First-principles data

[r²SCAN] In2Ga4Te3S3, two-dimensional crystal: lattice constant a = 3.942 Å, lattice constant b = 22.75 Å, height between the outermost atoms = 5.565 Å
[r²SCAN] Ba2OTe [P4/nmm], S substituting for O, 1 in 8: lattice constant a = 5.123 Å, lattice constant c = 10.19 Å, mean distance from the doped site to its 5 nearest neighbours = 2.933 Å, change in volume per atom = 3.422 %